TaTi₂AlB [P4/mmm] by GGA-PBEsol -> B_0 157 GPa